Computed values

r²SCAN+rVV10 predicts that the band of the bend of OH bonded to Ru and Si (mixed with the bend of CH bonded to two C and Ru; one mode per cell) at the reacting site after the step Ru(chd)(CO)3 → Ru(chd)(CO)2* + CO (chd = 1,3-cyclohexadiene) on alpha-cristobalite SiO₂ (101) surface carrying 4.9 × 10¹⁴ single silanols/cm² (1.6 nm² cell) (remark: the product may have lower forms) has a share of the named motion in the band of 61 %.